Computed values

- La8InAl7O24 [Pm-3m]: hybrid DFT (HSE06) calculated band gap with spin-orbit coupling 4.69 eV
- Y3RhIn3Sn2 [#189]: DFT (r2SCAN) calculated band gap with spin-orbit coupling 0.00 eV
- Ca3AuZn8 [#160]: DFT (r2SCAN) calculated band gap with spin-orbit coupling 0.00 eV
- Ta3Pd2 [#139]: DFT (r2SCAN) calculated band gap with spin-orbit coupling 0.00 eV
- CrRh8Pt2 [#12]: DFT (r2SCAN) calculated band gap with spin-orbit coupling 0.00 eV
- Co2HfTe3 [#11]: r2SCAN+rVV10 calculated band gap with spin-orbit coupling 0.00 eV
- NbV8W3 [#156]: DFT (r2SCAN) calculated band gap with spin-orbit coupling 0.00 eV
- CaAu6Zn2 [#191]: DFT (r2SCAN) calculated band gap with spin-orbit coupling 0.00 eV
- Ca2CmSbO6 [#7]: DFT (r2SCAN) calculated band gap with spin-orbit coupling 3.27 eV
- AgAu5Sn6 [C2/m]: DFT (r2SCAN) calculated band gap with spin-orbit coupling 0.00 eV
- La4AuSn8 [Pmm2]: DFT (r2SCAN) calculated band gap with spin-orbit coupling 0.00 eV
- Sn3Bi2As6 [#160]: hybrid DFT (HSE06) calculated band gap with spin-orbit coupling 0.00 eV
- TiSbS4 [C2/m]: r2SCAN+rVV10 calculated band gap with spin-orbit coupling 0.00 eV
- YIr2Ga2 [I4/mmm]: DFT (r2SCAN) calculated band gap with spin-orbit coupling 0.00 eV
- TlIn2UTe4 [#10]: r2SCAN+rVV10 calculated band gap with spin-orbit coupling 0.00 eV
- ScIrH3 [#63]: hybrid DFT (HSE06) calculated band gap with spin-orbit coupling 0.00 eV
- La2SbAs [#166]: hybrid DFT (HSE06) calculated band gap with spin-orbit coupling 0.00 eV
- La3Au3Zn8 [#12]: DFT (r2SCAN) calculated band gap with spin-orbit coupling 0.00 eV
- Pd4Pt3In [#12]: DFT (r2SCAN) calculated band gap with spin-orbit coupling 0.00 eV
- FeIr4 [#87]: DFT (r2SCAN) calculated band gap with spin-orbit coupling 0.00 eV
- Sr2NiPt4Ga3 [#115]: DFT (r2SCAN) calculated band gap with spin-orbit coupling 0.00 eV
- Sr2InBiP [#11]: hybrid DFT (HSE06) calculated band gap with spin-orbit coupling 0.00 eV
- Zr2Pt4Zn3 [C2/m]: DFT (r2SCAN) calculated band gap with spin-orbit coupling 0.00 eV
- Sc4Ru2RhSn [#166]: DFT (r2SCAN) calculated band gap with spin-orbit coupling 0.00 eV
- MgIrGe [#129]: DFT (r2SCAN) calculated band gap with spin-orbit coupling 0.00 eV
- Mg2Pt5Ge [Pbam]: DFT (r2SCAN) calculated band gap with spin-orbit coupling 0.00 eV
- Ti3IrAl2C [#227]: DFT (r2SCAN) calculated band gap with spin-orbit coupling 0.00 eV
- Y4InTe2Se [#10]: r2SCAN+rVV10 calculated band gap with spin-orbit coupling 0.00 eV
- Ba2Pt4CuAs3 [P-4m2]: DFT (r2SCAN) calculated band gap with spin-orbit coupling 0.00 eV
- Sc3PtIn3Ge2 [#189]: DFT (r2SCAN) calculated band gap with spin-orbit coupling 0.00 eV
- Mg2PtGe2 [#12]: DFT (r2SCAN) calculated band gap with spin-orbit coupling 0.00 eV
- HfZrCS [#164]: DFT (r2SCAN) calculated band gap with spin-orbit coupling 0.00 eV